Calculations on Zr3GeO (space group Cmcm) (face: (0 1 0)) with r2SCAN yield a γ_(010) for the most stable termination of 1.58 J/m². Calculations on TaGa2 (space group Cmcm) (face: (0 1 0)) with r2SCAN yield a γ_(010) for the most stable termination of 1.23 J/m². With r2SCAN, we obtain for orthorhombic CoLa2O4 (face: (0 1 0)) a γ_(010) for the most stable termination of 1.09 J/m². Calculations on CrB-type AlHf (face: (0 1 0)) with r2SCAN yield a γ_(010) for the most stable termination of 1.89 J/m². Calculations on MnNbB3 (space group Cmcm) (face: (0 1 0)) with PBEsol yield a γ_(010) for the most stable termination of 3.05 J/m² and a work function Φ of the (010) surface (lowest-energy termination) of 4.57 eV. Calculations on AlYC (space group Cmcm) (face: (0 1 0)) with vdW-DF3-opt2 yield a γ_(010) for the most stable termination of 0.88 J/m² and a work function Φ of the (010) surface (lowest-energy termination) of 3.08 eV. Calculations on Sn7Sc3 (space group Cmmm) (face: (0 1 0)) with r2SCAN yield a γ_(010) for the most stable termination of 0.39 J/m² and a work function Φ of the (010) surface (lowest-energy termination) of 4.24 eV. Calculations on AlZr3N (space group Cmcm) (face: (0 1 0)) with r2SCAN yield a γ_(010) for the most stable termination of 2.03 J/m² and a work function Φ of the (010) surface (lowest-energy termination) of 3.85 eV. Calculations on ZrHf2As (space group Cmcm) (face: (0 1 0)) with r2SCAN yield a γ_(010) for the most stable termination of 1.72 J/m².